First-principles data

gas-phase protonolysis V(N(CH3)2)4 + N2H4 → V(N(CH3)2)3(NH2NH) + HN(CH3)2 / PBE0-D3(BJ)//ωB97X-D3(BJ) (remark: the same calculation in ωB97M-V missed its lab check on activation energies; part of the path wasn't followed, so the barrier may be higher) / ΔH‡ (298 K, doublet path, vs. separated reactants) 55.1 kJ/mol
protonolysis reaction SiCl(CH3)(NH2)2(g) + NH3(g) → SiCl(NH2)3(g) + CH4(g) / ωB97M-V//ωB97X-D3(BJ) (remark: this method missed its lab check on activation energies) / Δ‡H at 298 K (singlet PES, referenced to separated reactants) 154.5 kJ/mol